Computed values

Crystal, Space group, System, Functional, Remark, Result
monoclinic HfO2, P21/c, "C on O's site next to W on Hf's site, charge -2, spin 1, on the O site with 4 Hf at a mean 2.20 Å, about C1 symmetry, nucleus: Hf with 6 O at 2.08 to 2.27 Å and 1 C at 2.16 Å, 3.26 Å from the atom with the most spin", r²SCAN on HSE06 geometries, hardly checked against measurements for such a metal; the isotropic part lacks core polarization, A_iso(¹⁷⁷Hf) 20.4 MHz; axial part (A∥ − A_iso)/2 of the ¹⁷⁷Hf hyperfine tensor -0.54 MHz
homogeneous gas reaction Ga(C2H5)3 + Cl → Ga(CH3CH)(C2H5)2 + HCl (abstraction by Cl), -, -, r²SCAN-D4//ωB97X-D3(BJ), -, ΔHr(T = 298 K) -56.8 kJ mol⁻¹
P grain-boundary diffusion in fcc Ir along the Σ5 (210)[001] symmetric tilt boundary, -, -, RPBE, the same calculation in r2SCAN missed its lab check, segregation energy relative to the most stable site in bulk Ir (negative = favourable) -1.96 eV
HfZrO4, Pc, "interstitial N, net spin 0 μB at charge +5 and 1 μB at charge +4, in a metastable form at charge +4", r²SCAN, a lower electronic state was found; one charge is never the lowest (negative U); an unsure charge correction; one vibration describes it poorly; one charge would lose its carrier to a band; a lower structure may be missing; from an extrapolated curve; such values missed their lab check, Huang–Rhys factor S for relaxation in charge state +4 from the geometry of charge state +5 120
amorphous Ga-Zn oxide (Ga:Zn = 1:2), -, "Zn atom (bonded to 4 O; 3.79 Å from the defect) at an O vacancy holding two H (charge 0; as two H on metals; the missing O was bonded to 2 Ga and 1 Zn; nearest metals Zn at 1.7 Å, Ga at 2.3 Å, Ga at 2.3 Å, Zn at 3.4 Å and Ga at 3.4 Å)", LAK on r²SCAN geometries, such values missed their lab check; a learned potential made the glass, electric quadrupole interaction constant C_Q(⁶⁷Zn) 32.8 MHz
alpha-Al2O3, R-3c, "Ga on Al's site next to La on Al's site, charge +2, spin 1, about C1 symmetry, nucleus: O with 3 Al at 1.86 to 1.95 Å, 1 O at 2.11 Å and 1 La at 2.23 Å, 5.31 Å from the atom with the most spin", r²SCAN on HSE06 geometries, -, quadrupolar coupling constant χ of oxygen-17 -4.38 MHz; Voronoi spin population of the atom 0.319 electrons
amorphous Si28B24N54C8H10 cell representing SiBCN with 8 at.% H, -, "reaction Si-N + HBr → Si-Br + H-N of one molecule with one Si-N bond, at one 1.67 Å bond picked as typical, with the attacked Si bonded to 3 N and 1 C, and the leaving N to 3 Si at angles of 124° and 140° to the bond", PBE0-D3(BJ) on r²SCAN+rVV10 geometries, not checked against measurements; the glass is a bond-switching model; other bonds change too; this glass's gap and easiest reactions may be those of defects, ΔE(free molecule + empty glass → pre-reaction complex) 6.11 eV
amorphous In-Ga oxide (In:Ga = 1:2), -, "O atom (bonded to 2 In and 2 Ga; to 2 In and 1 Ga without the defect; 3.39 Å from the defect) at an O vacancy (charge +2; the missing O was bonded to 1 In and 2 Ga; nearest metals In at 2.4 Å, Ga at 2.5 Å, Ga at 2.6 Å, Ga at 2.8 Å and Ga at 3.2 Å)", HSE06 on r²SCAN geometries, such values missed their lab check; a learned potential made the glass; includes a lasting rearrangement of the glass, ¹⁷O quadrupolar coupling constant C_Q -2.05 MHz